Calculated properties

Formula, Symmetry, Method, Bulk over shear modulus, Longitudinal sound speed [km/s], Transverse sound speed [km/s], Mean sound speed [km/s], Debye temperature [K], Minimum lattice thermal conductivity [W/(m K)]
C6H6MnO6S, Pnma, r2SCAN+rVV10, 2.62, 4.65, 2.34, 2.62, 353, 1.1